Computed values

| Compound | Symmetry | System | Theory | Remark | Formation energy [eV] | measured |
|---|---|---|---|---|---|---|
| NW | P6$_3$mc, No. 186 | neutral missing tungsten atom ($\mathrm{v_{W}}$), W-rich limit, 36-atom supercell | DFT (PBEsol) | - | 2.31 | - |
| Ge$_2$Si | P3m1, No. 156 | neutral missing germanium atom ($\mathrm{v_{Ge}}$) (site 7 of 8), Si-rich limit, 36-atom supercell | DFT (PBE) | - | 3.06 | - |
| TaWS2Se2 | P3m1 | neutral Ta-on-W antisite, 24-atom cell, from the pure elements | DFT (PBE) | doubtful: it includes the strain energy of another functional's geometry | -0.82 | - |
| Mn | Fm$\bar{3}$m, No. 225 | neutral manganese vacancy ($\mathrm{v_{Mn}}$), 27-site supercell, all Δμ = 0 relative to the elemental phases | DFT (PBE) | doubtful | 2.53 | - |
| GeO$_4$Si | Cmmm, No. 65 | neutral missing oxygen atom ($\mathrm{v_{O}}$) (next to 1 Ge and 2 Si), in-plane biaxial strain of +2%, (001)-oriented ({001} in the tetragonal setting), supercell size 24 atoms, elemental reference states | SevenNet-l3i5 (machine-learned potential) | - | 4.36 | - |
| Mo | Im$\bar{3}$m, No. 229 | neutral molybdenum vacancy ($\mathrm{v_{Mo}}$), 32-site supercell, all Δμ = 0 relative to the elemental phases | r2SCAN meta-GGA | doubtful | 3.03 | Mo (bcc, Im-3m): vacancy formation energy 3.2 eV (quenching) |
| Ru4Ge3C | R3 | neutral Ru vacancy (site 2 of 2), 32-atom cell, from the pure elements | DFT (PBE) | - | 1.37 | - |
| Ag$_2$Cl$_4$LiNa | Pmm2, No. 25 | neutral silver self-interstitial ($\mathrm{Ag_{i}}$), 32-site supercell, all Δμ = 0 relative to the elemental phases | DFT (PBEsol) | - | 2.17 | - |